1. isolated slab with 8 metal-atom layers built from bulk ferroelectric Pca21 Hf$_{0.5}$Zr$_{0.5}$O$_2$ in the (011) orientation, polar axis c, Hf and Zr in alternate planes, with 1 × (O replaced by 2 F) on each face per 37 Å² cell, faces named by its polarization as cut: r2SCAN+rVV10 (remark: not checked against measurements; the film left that phase as it relaxed, and what it became depends on the search) Δd_1,2/d$_{bulk}$ (cation layers counted from the positive-polarization face) -17.1 %, Δd_2,3/d$_{bulk}$ (cation layers counted from the positive-polarization face) 10.5 %, Δd_3,4/d$_{bulk}$ (cation layers counted from the positive-polarization face) -4.8 %, Δd_4,5/d$_{bulk}$ (cation layers counted from the positive-polarization face) 8.2 %, Δd_5,6/d$_{bulk}$ (cation layers counted from the positive-polarization face) -1.3 %, Δd_6,7/d$_{bulk}$ (cation layers counted from the positive-polarization face) 8.8 %
2. gas-phase dissociative ionization e⁻ + ZrPhCl3 → ZrCl3⁺ + Ph + 2 e⁻: PBE0-D3(BJ)//ωB97X-D3(BJ) (remark: not checked against measurements) thermodynamic threshold (T = 0 K) 11.18 eV
3. non-crystalline SiO$_2$ with 4.1 surface OH groups per square nanometer, reaction O-[C3H9Si]* + AlMe3 → O-AlMe2* + [C3H9Si]Me (AlMe3 = trimethylaluminium) at a full inhibitor layer of (dimethylamino)trimethylsilane (bound by SiMe3(NMe2) + H* → SiC3H9* + C2H7N; 2.8 per nm²), 1.45 nm² cell, gas at 10 Pa: transition-state theory on HSE06-D3(BJ)//r2SCAN+rVV10 (remark: not checked against measurements; one patch of a glass that a learned potential made; the slab has a lower form; with estimated vibrations) log10 of the first-order rate constant for reaction of the adsorbed species, in s⁻¹, at 250 °C -9.0
4. gas-phase dissociative electron attachment e⁻ + Si(NMe2)3(OH) → Si(NMe2)2(OH)⁻ + NMe2: B2GP-PLYP-D3(BJ)//ωB97X-D3(BJ) (remark: not checked against measurements) thermodynamic threshold (T = 0 K) 3.25 eV
5. monoclinic zirconia (P2$_1$/c), $\mathrm{Cu_{Zr}}$ defect, charge +2, spin 3/2, about C1 symmetry, nucleus: Zr with 7 O at 2.04 to 2.36 Å, 2.36 Å from the atom with the most spin: r2SCAN on HSE06 geometries (remark: hardly checked against measurements for such a metal; a lower, rearranged state exists; the ground state is unsure; the isotropic part lacks core polarization; in a test radical the isotropic part was over 25% off the all-electron value) ⁹¹Zr anisotropic hyperfine coupling constant b (A∥ = a + 2b) -0.19 MHz
6. pristine Ru(0001) slab, band of the rock of NH2 bonded to N and Ru (mixed with the twist of NH2 bonded to N and Ru; one mode per cell) at the reacting site after the step N2H4 → NHNH2* + H* (N2H4 dissociates at a bond to H), 1.0 nm² cell: rev-vdW-DF2 (remark: not checked against measurements; the product may have lower forms) integrated IR absorption intensity per cell, polarised along the surface normal 0.0 km/mol
7. B at the Mo/TiN coincidence phase boundary, (110) plane of Mo against the N-terminated (111) plane of TiN, one solute atom per 0.98 nm², matched at 14:13 surface cells, rotated by 0.8°, TiN strained by 0.2% and -2.7%: r2SCAN meta-GGA (remark: not checked against measurements; an idealized interface, with no sites tried inside the TiN; the fracture surfaces are metastable) bulk-to-free-surface segregation energy of an interstitial solute, bulk Mo to TiN fracture surface (negative ⇒ segregation favoured) -4.05 eV
8. O vacancy in amorphous In–Ga–Zn–O with a cation ratio In:Ga:Zn of 1:2:1, 171-atom sample no. 8: HISS + transition-state theory with r2SCAN prefactors (remark: a learned potential made the glass; not checked against measurements; corrected for the glass's own relaxation) activation energy of diffusion for the defect in the +2 charge state, 100–400 °C 1.38 eV, common logarithm of the pre-exponential diffusion constant D₀ in cm² s⁻¹, charge state +2, 100 to 400 °C -1.5
9. amorphous InGaZnO$_4$, Zn atom (bonded to 4 O at 1.93 to 2.05 Å), defect-free, quenched sample 8: r2SCAN with semicore states (remark: such values missed their lab check; a learned potential made the glass) ⁶⁷Zn NQCC (C_Q) -24.0 MHz
10. bare W(110), reaction Hf(MeCp)2Me(OMe) → C14H19HfO* + H* (by C-H scission; Hf(MeCp)2Me(OMe) = methoxo(methyl)bis(methylcyclopentadienyl)hafnium) at a full inhibitor layer of butanal (bound by butanal → C4H7O* + ½ H2; 4.0 per nm²), 1.48 nm² cell, gas at 10 Pa: transition-state theory on optB88-vdW//r2SCAN+rVV10 (remark: not checked against measurements; a product has no bond to the surface, and might desorb; assumes that the H is carried off; with estimated vibrations) log10 of the net turnover frequency in s⁻¹ at 150 °C, neglecting competing reactions -14.9, log10 of the net turnover frequency in s⁻¹ at 250 °C, neglecting competing reactions -12.9, log10 of the net turnover frequency in s⁻¹ at 350 °C, neglecting competing reactions -11.5
11. wurtzite AlN with Sc on 45.8% of the cation sites, stress-free, one quasi-random Al26Sc22N48 cell, uniform polarization reversal through the layered hexagonal structure: r2SCAN+rVV10 (remark: this method missed its lab check; real films switch at far lower fields) intrinsic coercive field from the maximum slope of the switching path, forward 5.0 MV/cm, intrinsic switching field from the maximum slope of the energy path, backward 5.7 MV/cm
12. anatase TiO2, (001) film at -0.5% biaxial strain, space group I41/amd: DFT-LDA (remark: not checked against measurements) strain energy referenced to the fully relaxed, stress-free cell 1.5 meV per formula unit, average in-plane stress (tensile positive) -1.5 GPa
13. gas-phase dissociative ionization e⁻ + SiH3(iPr) → SiH3⁺ + iPr + 2 e⁻: r2SCAN-D4//ωB97X-D3(BJ) (remark: not checked against measurements) thermodynamic threshold (T = 0 K) 11.39 eV
14. gas-phase reaction AlH2I → AlH2 + I: ωB97M-V//PBE0-D3(BJ) (remark: not checked against measurements) reaction enthalpy for bond cleavage at 298 K 348.7 kJ/mol, reaction Gibbs free energy at 298 K and 1 bar 313 kJ/mol, reaction Gibbs free energy at 500 K and 1 bar 288 kJ/mol, reaction Gibbs free energy at 700 K and 1 bar 264 kJ/mol
15. Dy-doped rocksalt AlN with 8.33% of the cation sites substituted, stress-free, one quasi-random Al44Dy4N48 cell: DFT-LDA (remark: not checked against measurements) a 4.109 Å
16. zinc blende indium phosphide (F$\bar{4}$3m), $\mathrm{Ti_{In}}$ defect: r2SCAN+rVV10 with HSE06 band edges (remark: such peaks were too low in GaN; this method missed its lab check on levels) peak photon energy emitted if hole capture by the 0 charge state is radiative 0.75 eV
17. the reaction MoNI* + H* → MoN* + HI* on Mo/N-terminated β-Mo2N(001): harmonic transition-state theory on RPBE//rev-vdW-DF2 (remark: only an estimate, as no saddle converged) log₁₀(k$_1$/s⁻¹), forward step, per site with θ = 1 for each adsorbed reactant, T = 200 °C -16.6, log₁₀(k$_1$/s⁻¹), forward step, per site with θ = 1 for each adsorbed reactant, T = 300 °C -11.4, log₁₀(k$_1$/s⁻¹), forward step, per site with θ = 1 for each adsorbed reactant, T = 400 °C -7.8, 300 °C reverse rate constant per site at unit coverages, log10(k/s⁻¹) 11.2
18. Pb on pristine free-standing 1L h-BN (single atom): r2SCAN+rVV10 (remark: this method missed its lab check) adsorption energy at the most stable site, relative to the isolated atom (positive = bound) 0.53 eV, transition-state energy relative to the isolated atom, for passage through the sheet 10.22 eV, energy of the Pb atom at its global minimum site, bulk Pb as reference 2.57 eV, energy of the penetration transition state referenced to bulk Pb 13.32 eV
19. pristine (110) facet of Mo, ordered monolayer of the phosphonic acid C10H6F17O3P (R-PO(OH)2 → RPO3* + H2, R = 1H,1H,2H,2H-perfluorodecyl), 3.58 molecules per nm², 1 per cell: rev-vdW-DF2 (remark: this kind of calculation missed its lab check; such changes were mostly too negative) change in work function after coating (Δφ) -0.14 eV
20. strained Si(001)-2x1:H (+1.5% in-plane, negative for compression), neutral C atom on Si's site, 2.44 nm² cell: RPBE//r2SCAN+rVV10 (remark: r2SCAN+rVV10 missed its lab check) E(layer 6) − E(layer 9) -0.03 eV
21. polar orthorhombic (Pca21) ZrO2 with Ce on 6.25% of the cation sites, (111) film at +3% biaxial strain, one quasi-random Zr30Ce2O64 cell, uniform polarization reversal with the polar and spacer layers swapping roles: HSE06 on r2SCAN+rVV10 geometries (remark: not checked against measurements) transition-state energy for polarization switching, relative to the initial polar state 6.1 meV per formula unit
22. wurtzite zinc oxide (P6$_3$mc), $\mathrm{H_{i}}$-$\mathrm{V_{Zn}}$, charge -1, Cs symmetry, local vibrational mode: the 5th highest of 5 found about its light atoms, mostly of atoms other than the defect's H, in a phonon gap: r2SCAN meta-GGA (remark: further local modes may be missing) squared amplitude of the normalised mass-weighted eigenvector on one O atom at a distance of 0.98 Å from the defect H 0.50, fractional contribution to the mode kinetic energy from a Zn atom in the neighbourhood of the defect 0.06, proportion of the vibrational mode's kinetic energy localised on the hydrogen of the defect 0.03, fractional contribution to the mode kinetic energy from an O atom in the neighbourhood of the defect 0.02
23. F on O's site in amorphous In-Ga-Zn oxide (In:Ga:Zn = 2:1:3), mean over sites, Fermi level at the conduction band minimum, against ½F2 and ½O2: HSE06 hybrid DFT (remark: a learned potential made the glass; not checked against measurements) charged-state formation energy (q = +1) -1.20 eV
24. bare Ru(0001) versus amorphous SiO2 with 4.1 OH per nm², initial uptake of RuO4 after the inhibitor 3-hexyne (100 Pa; a full layer wherever it stays), precursor at 10 Pa: transition-state theory on r2SCAN+rVV10 (no better than guessing on published processes) (remark: this method missed its lab check on sticking probabilities; first steps on ideal surfaces, not a film's selectivity; one patch of a glass that a learned potential made; the limits are for a further step that takes 1 s or no time; the slab has a lower form; this approach missed its lab check on selectivity; uptake on Ru(0001) is rough) lower limit of log10 of the uptake-rate ratio Ru(0001)/SiO$_2$ at 150 °C 11.3, lower limit of log10 of the uptake-rate ratio Ru(0001)/SiO$_2$ at 250 °C 10.0, lower limit of log10 of the uptake-rate ratio Ru(0001)/SiO$_2$ at 350 °C 9.1, orders of magnitude by which uptake on Ru(0001) is faster than on SiO$_2$ at 150 °C, upper limit 23.4, orders of magnitude by which uptake on Ru(0001) is faster than on SiO$_2$ at 250 °C, upper limit 22.0, orders of magnitude by which uptake on Ru(0001) is faster than on SiO$_2$ at 350 °C, upper limit 21.1